[DFT-r2SCAN] Pd8GaSi2 (No. 12) (remark: metallic, and in good metals electrons carry most of the heat): bulk over shear modulus = 4.16, longitudinal sound speed = 4.68 km/s, transverse sound speed = 2.00 km/s, mean sound speed = 2.26 km/s, Debye temperature = 275 K, minimum lattice thermal conductivity = 0.81 W/(m K)
[DFT-r2SCAN] ZrFe6Ge4 (No. 166) (remark: metallic, and in good metals electrons carry most of the heat): bulk over shear modulus = 2.43, longitudinal sound speed = 5.38 km/s, transverse sound speed = 2.78 km/s, mean sound speed = 3.11 km/s, Debye temperature = 387 K, minimum lattice thermal conductivity = 1.1 W/(m K)
[DFT-r2SCAN] Sc3Rh5Si2 (No. 127) (remark: metallic, and in good metals electrons carry most of the heat): bulk over shear modulus = 1.99, longitudinal sound speed = 6.14 km/s, transverse sound speed = 3.37 km/s, mean sound speed = 3.75 km/s, Debye temperature = 448 K, minimum lattice thermal conductivity = 1.1 W/(m K)
[DFT-r2SCAN] ScPt (No. 62) (remark: metallic, and in good metals electrons carry most of the heat): bulk over shear modulus = 3.33, longitudinal sound speed = 4.12 km/s, transverse sound speed = 1.91 km/s, mean sound speed = 2.15 km/s, Debye temperature = 242 K, minimum lattice thermal conductivity = 0.63 W/(m K) [measured: ScPt (CsCl type, Pm-3m): Debye temperature 227 K (calorimetric, extrapolated to 0 K)]
[DFT-r2SCAN] MgPdF4 (No. 65): bulk over shear modulus = 3.21, longitudinal sound speed = 5.65 km/s, transverse sound speed = 2.65 km/s, mean sound speed = 2.98 km/s, Debye temperature = 383 K, minimum lattice thermal conductivity = 1.1 W/(m K)
[DFT-r2SCAN] MgAu2Zn6 (No. 12) (remark: metallic, and in good metals electrons carry most of the heat): bulk over shear modulus = 3.74, longitudinal sound speed = 3.55 km/s, transverse sound speed = 1.58 km/s, mean sound speed = 1.78 km/s, Debye temperature = 210 K, minimum lattice thermal conductivity = 0.59 W/(m K)
[r2SCAN+U] Mg30AlVO32 (No. 123): bulk over shear modulus = 1.29, longitudinal sound speed = 9.57 km/s, transverse sound speed = 5.90 km/s, mean sound speed = 6.51 km/s, Debye temperature = 920 K, minimum lattice thermal conductivity = 2.7 W/(m K)
[DFT-r2SCAN] BaLaNi2 (Amm2) (remark: metallic, and in good metals electrons carry most of the heat): bulk over shear modulus = 1.80, longitudinal sound speed = 2.56 km/s, transverse sound speed = 1.45 km/s, mean sound speed = 1.61 km/s, Debye temperature = 159 K, minimum lattice thermal conductivity = 0.33 W/(m K)